compound & symmetry & system & functional & remark & result \\
\hline
clean Si(001)-(2×1) surface & - & band of the rock of SiH2 bonded to C and Si (mixed with the motion of the slab's own bonds; one mode per cell) at the reacting site after the step SiH3CH3(g) → SiH2CH3* + H* (at the two atoms of one dimer (bare Si and bare Si)), supercell cross-section 2.4 nm² & r2SCAN+rVV10 & the product may have lower forms & harmonic vibrational frequency 450 cm-1 \\
acid dissociation [TiF3(OH)(H2O)2] ⇌ [TiF3(OH)2]⁻ + H2O + H⁺ in aqueous solution & - & - & ωB97M-V/SMD//B3LYP-D4 with 12 explicit outer waters & this method missed its lab check; the method's mean absolute error on like measurements is 1.6 log units & pK_a at 25 °C 5.3; standard reaction Gibbs energy at 25 °C 30.3 kJ/mol \\
Sr-doped wurtzite Zn0.67Mg0.33O with Sr on 8.33% of cation sites & - & σ = 0, single SQS configuration, Zn28Mg16Sr4O48 & GGA-PBEsol & the same calculation in HSE06 missed its lab check & theoretical E_gap (counting any defect levels) 1.60 eV \\
single Mo atom on freestanding pristine monolayer 1T-ZrS2 & - & as adsorbed, periodic sheet model with 48 atoms & HSE06+rVV10 on r2SCAN+rVV10 geometries & - & ε_HOMO relative to E_vac on the atom's side -6.20 eV; bottom empty electronic level, measured from the vacuum level on the side where the atom sits -4.57 eV \\
Nb2O5 glass & - & one Ne atom, bottleneck of one cell, ring = 5 Nb + 5 O, d(bottleneck center–nearest atom) = 2.02 Å in the unperturbed host, guest–host d_min = 2.32 Å for Ne···O & r2SCAN on r2SCAN+rVV10 geometries & not checked against measurements; a learned potential made the glass; the top is approximate, as no saddle converged & Ea for permeation (highest transition state on the easiest route through the glass vs. the free gas) 1.16 eV; Ea for diffusion (highest transition state on the easiest route through the glass vs. the most stable site) 1.13 eV \\
cubic SrNbO3 & - & r2SCAN-relaxed structure & r2SCAN + Boltzmann transport with a constant relaxation time & this method missed its lab check on Hall coefficients for a constant mean free path & ordinary low-field Hall coefficient RH at 295 K (negative for electrons) -3.03 ×10⁻¹⁰ m³/C \\
nitrogen incorporated in place of oxygen in an amorphous oxide of In, Ga and Zn in the atomic ratio 10:1:1 & - & at the oxygen site with four indium nearest neighbours at 2.11, 2.18, 2.20 and 2.44 Å prior to defect formation & HISS & a learned potential made the glass; not checked against measurements, and a related check on crystals missed; a single hole may be bound too weakly; one site in one model & donor level (0/+) below Ec 0.37 eV; acceptor level (-/0) below Ec 0.62 eV; donor level (0/+) above Ev 2.47 eV; acceptor level (-/0) above Ev 2.22 eV \\
amorphous phase of In-Ga-Zn-O with 5:1:3 cation stoichiometry & - & O atom (bonded to 3 In; 3.98 Å from the defect) at interstitial H (charge -1; as H on metal; nearest metals Zn at 1.7 Å, Ga at 1.7 Å, Zn at 2.8 Å, Zn at 2.9 Å and Ga at 3.1 Å) & HSE06 on r2SCAN geometries & such values missed their lab check; a learned potential made the glass; usually not the lowest form at this charge; includes a lasting rearrangement of the glass & C_Q(¹⁷O) -4.39 MHz \\
YAl3N4 & Cm, No. 8 & carbon-for-yttrium substitution (C_{Y}), atomically ordered alloy & HSE & the host's gap may be too narrow; this method missed its lab check & transition level (-/+) above Ev 2.96 eV; transition level (-/+) below Ec 0.78 eV \\
amorphous InGaZnO4 (cooled at 270 K/ps) & - & O atom (bonded to 2 In and 1 Zn at 1.93 to 2.05 Å), defect-free, quenched sample 8 & LAK on r2SCAN geometries & such values missed their lab check; a learned potential made the glass & C_Q(¹⁷O) 4.01 MHz \\
nonpolar layered hexagonal Al0.75Sc0.25N with its layers held flat and beryllium substituting for 4.17% of the cations and oxygen for 4.17% of the anions & - & σ = 0, single SQS configuration, Al34Sc12Be2N46O2 & GGA-PBEsol & not checked against measurements & lattice constant a 3.390 Å; c lattice parameter 4.242 Å \\
e + TaO2F → O + TaOF+ + 2e (dissociative ionization, gas phase) & - & - & CCSD(T)//ωB97X-D3(BJ) & not checked against measurements & thermodynamic energy threshold E_thr at 0 K 14.94 eV \\
gaseous TaCl4I⁺ & - & doublet, cation of: tetrachloroiodotantalum & ωB97X-D3(BJ) & - & zero-point energy correction 0.169 eV; lowest vibrational frequency in the harmonic approximation 15 cm-1; largest harmonic wavenumber 469 cm-1 \\
hydroxylated (-111) surface of monoclinic HfO2 with 2.3 terminal OH/nm² and 2.3 bridging OH/nm² & - & band of the rock of CH2 bonded to C and S (mixed with the rock of CH3 bonded to C; one mode per cell) at the reacting site after the step OH* + EtSH → SEt* + H2O, supercell cross-section 1.3 nm² & r2SCAN+rVV10 & the product may have lower forms & contrib. of named motion to band 64 % \\
GaAs (gallium(III) arsenide) & - & zinc-for-gallium substitution (Zn_{Ga}), q = -1 & r²SCAN & - & Zn off-centering distance d_off 0.00 Å \\
interstitial nitrogen just below the silicon-terminated (10-12) surface of TaSi2 & - & most stable subsurface site within 2.15 Å of the surface, 1.0 N per nm² & rev-vdW-DF2 & - & vibrational wavenumber of N in the frozen host (lowest of its three modes) 373 cm-1; intermediate frequency among the three frozen-host vibrational modes of the nitrogen atom 413 cm-1; wavenumber ν̃ of the highest of three localised nitrogen vibrations in a static lattice 737 cm-1 \\
Zn and Si co-doped wurtzite AlN (16.7% and 16.7% of cation sites, respectively) & - & (0001) film, εxx = εyy = -1%, single SQS cell (Al32Zn8Si8N48) & GGA-PBEsol & not checked against measurements & stiffened longitudinal acoustic velocity along c 10.23 km/s \\
hydroxylated anatase TiO2(001), with 4.7 terminal OH per nm², after replacing 4.7 OH per nm² by Cl & - & reaction OH(surface) + HCl(g) → Cl(surface) + H2O(g), 1.28 nm² cell & RPBE//r2SCAN+rVV10 & not checked against measurements & cumulative average reaction energy up to this coverage, starting from zero 0.08 eV; average ΔE of reaction over the coverage range from 3.1 per nm² to the present coverage 0.24 eV \\
gas-phase reaction In(OtBu) → In(OH) + Me2C=CH2 & - & - & r2SCAN-D4//PBE0-D3(BJ) & not checked against measurements & ΔH_rxn at 298 K 63.5 kJ/mol \\
gas-phase bond cleavage in CdCl2⁻ yielding CdCl + Cl⁻ & - & - & ωB97M-V//ωB97X-D3(BJ) & not checked against measurements & 0 K dissociation energy 1.87 eV \\
gas-phase insertion reaction of SiF2 with SiH3N(CH3)2 giving CH3N(CH3)SiH2SiHF2 & - & - & ωB97M-V//ωB97X-D3(BJ) & this method missed its lab check on activation energies & ΔH‡(298 K) relative to separated reactants on the singlet surface 76.0 kJ/mol \\
wurtzite ZnO & P63mc & In on Zn's site next to a vacancy of Zn, charge +1, spin 1, about Cs symmetry, nucleus: O with 4 Zn at 1.95 to 1.98 Å, 3.01 Å from the atom with the most spin, mean of 2 alike & DD-PBE0 on HSE06 geometries & - & ¹⁷O isotropic hyperfine coupling constant -2.08 MHz; ¹⁷O axial hyperfine parameter b with A∥ = a + 2b -3.24 MHz; oxygen-17 quadrupole coupling constant (QCC) -0.63 MHz; Voronoi spin population of the atom 0.035 electrons \\
gas-phase reaction BH2(iPr) → BH3 + propene & - & - & ωB97M(2)//PBE0-D3(BJ) & the same calculation in ωB97M-V missed its lab check; the saddle lies below the separated products & one-step enthalpy of the transition state relative to the reactants at 298 K 78.6 kJ/mol \\
SiGe (F-43m) with B on 1.56% of the Si sites (3.7×10²⁰ cm⁻³) & - & ordered alloy, periodic array of neutral dopants, at the undoped r2SCAN lattice, no spin-orbit coupling & TASK on r2SCAN geometries & not checked against measurements & EV − EF 0.213 eV; E_CBM − EF 1.304 eV \\